Simulation summary

WC run on CsAuHgS2 (space group Cmme) (remark: doubtful: it includes the strain energy of another functional's geometry) finished: formation energy = -0.5 eV atom⁻¹
PBEsol run on Mn2Rh3Sb (space group P-3m1) finished: mean density of states in a window of roughly ±0.2 eV centred on EF = 0.601 states/eV per atom, spin polarisation of the electronic states near the Fermi level = -6.95 %, maximum spin magnetic moment on a single atom = 3.750 μB, magnetocrystalline anisotropy energy (MAE, easy axis positive) = 0.025 meV atom⁻¹, uniaxial magnetocrystalline anisotropy constant Ku (positive for easy axis) = 0.278 MJ/m³, orbital magnetic moment μL of the most magnetic species = 0.021 μB
HSE06+D3(BJ) run on YInCl6 (space group C2/c) (remark: doubtful: it includes the strain energy of another functional's geometry) finished: relative energy E_rel (reference: C2 ordering) = -5.246 meV atom⁻¹
LDA run on Lu4ZrAg5 (space group P4/mmm), +5.4% shear strain between [001] and [110] finished: calculated band gap = 0.0 eV
r2SCAN+D3(BJ) run on PdNb2Se6 (space group C2/m) finished: mean atomic volume = 22 A^3/atom
vdW-DF-cx run on Au2InSn (space group P4/mmm), on the lattice of Au2AgSn (remark: doubtful) finished: Fermi-surface average of vF = 9.874 10⁵ m/s
SCAN+rVV10 run on TiRuFeAl (space group F-43m) finished: total magnetic moment per atom = 0.2 Bohr magnetons per atom
GAM run on Cd4SnSe2Te3 (space group Imm2), on the lattice of Pb4SnSe2Te3 finished: mean density of states in a window of roughly ±0.2 eV centred on EF = 0.145 states/eV per atom